Simulation summary

According to DFT-PBE, HfMoCN(11-20) (P3m1) (film thickness 8.8 Å) (remark: doubtful: it includes the strain energy of another functional's geometry) has a surface energy per unit area of 2.67 J/m².